La4P3 (I-43d, no. 220)
functional: r2SCAN+rVV10
CIE 1976 lightness: 62
CIE a*: 8
color parameter b*: 1
CIELAB chroma C*: 8

TiV3W2 (P-3m1, no. 164)
functional: r²SCAN
CIE 1976 lightness: 82
CIE a*: -1
color parameter b*: 3
CIELAB chroma C*: 3

Sc3RhZn2 (Cmmm)
functional: r²SCAN
CIE 1976 lightness: 74
CIE a*: 2
color parameter b*: 4
CIELAB chroma C*: 4

Ca2Pd4Sn3 (Cmce, no. 64)
functional: r²SCAN
CIE 1976 lightness: 80
CIE a*: 2
color parameter b*: 14
CIELAB chroma C*: 14

Ba2PtAu2 (C2/m, no. 12)
functional: r²SCAN
CIE 1976 lightness: 69
CIE a*: 0.00
color parameter b*: 2
CIELAB chroma C*: 2

LaMgAu4Zn2 (R-3m, no. 166)
functional: r²SCAN
CIE 1976 lightness: 84
CIE a*: 4
color parameter b*: 2
CIELAB chroma C*: 5

BaNiBiAs (P4/nmm, no. 129)
functional: r2SCAN+rVV10
CIE 1976 lightness: 76
CIE a*: 6
color parameter b*: 9
CIELAB chroma C*: 11

CaPt4Au8 (I4/mmm, no. 139)
functional: r²SCAN
CIE 1976 lightness: 78
CIE a*: 0.00
color parameter b*: 4
CIELAB chroma C*: 4

TiCoNi2 (P4/mmm, no. 123)
functional: r²SCAN
CIE 1976 lightness: 86
CIE a*: 0.00
color parameter b*: 3
CIELAB chroma C*: 3

CaLaZn4 (F-43m, no. 216)
functional: r²SCAN
CIE 1976 lightness: 87
CIE a*: -2
color parameter b*: 2
CIELAB chroma C*: 3

GdNi2 (Fd-3m)
functional: r²SCAN
CIE 1976 lightness: 81
CIE a*: 2
color parameter b*: 2
CIELAB chroma C*: 3

Ir5ZnAl4 (P4/mmm)
functional: r²SCAN
CIE 1976 lightness: 73
CIE a*: 2
color parameter b*: 5
CIELAB chroma C*: 5

SrSn4 (Cmcm, no. 63)
functional: r²SCAN
CIE 1976 lightness: 89
CIE a*: 0.00
color parameter b*: 3
CIELAB chroma C*: 3

Sr3RhTi2O9 (P-3m1)
functional: r²SCAN
CIE 1976 lightness: 52
CIE a*: 5
color parameter b*: -10
CIELAB chroma C*: 12

Ti3Rh2Zn (P4/mmm, no. 123)
functional: r²SCAN
CIE 1976 lightness: 74
CIE a*: 7
color parameter b*: 6
CIELAB chroma C*: 9

SrCaCuAl (R3m)
functional: r2SCAN+rVV10
CIE 1976 lightness: 85
CIE a*: 1
color parameter b*: 6
CIELAB chroma C*: 6